Computed values

| Formula | Space group | Case | Functional | Result |
|---|---|---|---|---|
| 2H-WS2 | P63/mmc | holes | PBEsol on HSE06 bands | density of states mass of all valleys at 300 K 0.62 m_e; effective density of states at 300 K 1.2 ×10¹⁹ per cm³; modelled Seebeck coefficient at 1e18 per cm3 at 300 K 380 μV/K; modelled highest power factor at 300 K 37 μW/(cm K²); electronic permittivity 10.1; static permittivity 10.1 |
| Ta2NiSe7 | C2/m | - | HSE06 + spin-orbit coupling | undoped Seebeck coefficient with scattering by density of states (300 K) -20 μV/K; undoped Seebeck coefficient with scattering by density of states (600 K) -34 μV/K; undoped Seebeck coefficient with scattering by density of states (900 K) -47 μV/K |